First-principles data

crystal & symmetry & method & remark & result \\
\hline
tetragonal SrAgTe2 & #139 & r2SCAN+rVV10 & - & position of the reflectivity dip 610 nm; reflectance at the dip 16 % \\
orthorhombic RbBi2Cl7 & #65 & r2SCAN with spin–orbit coupling & - & valence-band spin splitting 0.00 meV; spin-splitting coefficient αVB 0.00 eV Å; conduction-electron spin splitting 0.00 meV; spin-splitting strength α in the conduction band 0.00 eV Å \\
GdRh5 & P6/mmm & r²SCAN & - & Gd-site Vzz 13.0 ×10²¹ V/m²; asymmetry parameter η of the Gd EFG tensor 0.00; magnitude of CQ(Gd) 399 MHz; frequency of the uppermost Gd NQR line 199 MHz \\
orthorhombic SrMnOS & #36 & r²SCAN & - & nearest-neighbour Mn–O distance 1.95 Å; nearest-neighbour Sr–O distance 2.44 Å; nearest-neighbour Mn–S distance 2.47 Å \\
tetragonal TiNiAl5 & #123 & r²SCAN & - & bulk modulus B 120 GPa \\
CsHgCo2Br8 & R-3 & r2SCAN+U+rVV10 & - & mean Bader basin volume V_Bader of Cs 37.6 Å^3; mean Bader basin volume V_Bader of Hg 20.7 Å^3; mean Bader basin volume V_Bader of Co 13.6 Å^3; mean Bader basin volume V_Bader of Br 35.2 Å^3 \\
tetragonal FeNi4Pt4 & #139 & r²SCAN & - & unscreened Drude ħω_p 5.97 eV; plasmonic FOM (−Re ε/Im ε) at 633 nm 0.58; total solar absorptance of an opaque surface 29 %; daylight transmission at 10 nm thickness 16 %; hyperbolic bandwidth 0.00 eV; average interband ε₂ between 800 and 2500 nm 46 \\
Y4Sb2AsS & P2/m & r2SCAN+rVV10 & - & shear modulus μ 49.8 GPa; Young modulus 123 GPa; transverse contraction ratio 0.23; volumetric mass density 5.63 g cm⁻³; bulk modulus (K) 76.5 GPa; universal anisotropy index A^U 0.78 \\
MgNb2Pd9 & P4/mmm & r²SCAN & - & imaginary dielectric function ε2 (interband only) at 3 eV 25; imaginary dielectric function ε2 (interband only) at 5 eV 6.6 \\
rhombohedral Gd6MoO12 & #148 & HSE06 & - & calculated minimum vertical gap between the valence and conduction bands 3.55 eV \\
monoclinic YMg3Ag & #11 & r²SCAN & - & L* 85; CIELAB red-green coordinate a* 0.00; color parameter b* 0.00; C* 1 \\
tetragonal CrMnIr2 & #123 & r²SCAN & - & ⟨q_Bader⟩(Cr) 0.98 e; ⟨q_Bader⟩(Mn) 0.80 e; ⟨q_Bader⟩(Ir) -0.89 e \\
tetragonal Ba2IrO4 & #139 & r²SCAN & - & Ba 5d projected DOS at the Fermi level (states/eV per Ba atom) 0.053; Ir 5d projected DOS at the Fermi level (states/eV per Ir atom) 1.45; O 2p projected DOS at the Fermi level (states/eV per O atom) 0.25 \\
tetragonal tungsten bronze Ba3ZrTa4O15 & - & r²SCAN & - & mh* (∥ c) 0.21 m_e \\
cubic Ga3Ge & #225 & r²SCAN & - & imaginary dielectric function ε2 (interband only) at 3 eV 4.5; imaginary dielectric function ε2 (interband only) at 5 eV 0.81 \\
rhombohedral Sc4PtZnGa2 & #166 & r²SCAN & metallic, and in good metals electrons carry most of the heat & Pugh's ratio B/G 2.14; longitudinal sound velocity vL 4.90 km s⁻¹; shear wave velocity 2.63 km s⁻¹; mean acoustic wave velocity 2.93 km s⁻¹; Debye temperature θD 331 K; minimum lattice thermal conductivity 0.81 W m-1 K-1 \\